First-principles data

Within rev-vdW-DF2, SiH3N(CH3)2 on the N(CH3)2-modified NiSi2(111) slab (silicon termination, initial N(CH3)2 surface density 3.5 per nm²) (cell cross-section 1.15 nm^2) is found to have a d(C–N) in the adsorbate of 1.46 Å, a d(N–Si) in the adsorbate of 1.73 Å and a longest Si–H bond in the adsorbed species of 1.50 Å.